Calculated properties

crystal, system, method, remark, "EB(Zr 3d5/2) (adsorbate-free surface E_vac = 0, calibrated to one experimental line) [eV]"
clean monoclinic ZrO2(-111) surface, "surface Zr atom (bonded to 6 O, and to Cl of the adsorbate; 1.4 Å below the adsorbate-free surface's top heavy atom; one of 4 alike) beside the adsorbed product of the step HfCl3* → HfCl2* + Cl* (earlier: HfCl4 dissociates at its bond to Cl), coverage 0.75 per nm²", r²SCAN ΔSCF on r²SCAN+rVV10 geometries, "its lab check passed, but had no case like this; its calibration, in a metal, may not carry over; the product may have lower forms; less sure for a transition metal in a compound", 186.91